## AcCl4K (Fd-3m, no. 227)
HSE06 results
atomic volume: 31.7 Å^3/atom